First-principles data

- IrSi [Pnma], Ca migration by the vacancy mechanism, on Si's site, paired with a vacancy of Si, axes b < a < c: r2SCAN Bader charge on Ca in the most stable configuration 1.36 e, m_Ca, lowest-energy state 0 μ_B, relaxation volume in the lowest-energy state 3.5 Å^3, d_min(Ca-Ir) in the lowest-energy configuration 2.70 Å, d_min(Ca-Si) in the lowest-energy configuration 3.10 Å